## hexagonal Ba2Ni2Cu (space group P63mc)
DFT-r2SCAN results
product of λ and the phonons' mean square energy: 30 meV²
logarithmic mean energy of the phonons that couple in r2SCAN, with any correction for spin-orbit coupling: 7.0 meV

## orthorhombic MgMnB4 (space group Cmmm)
DFT-r2SCAN results
volume: 8.7 Å³/atom

## monoclinic TmScRh2Te2 (space group P21/m)
r²SCAN+rVV10 results
remark: 4f moments left out
net moment: 0.00 μB/atom

## tetragonal RbNi2P2 (space group I4/mmm)
DFT-r2SCAN results
root-mean-square Fermi velocity: 6.22 10⁵ m/s
plasma frequency along a: 5.79 eV
plasma frequency along b: 5.79 eV
plasma frequency along c: 0.92 eV
ratio of the middle to the lowest plasma frequency: 6.3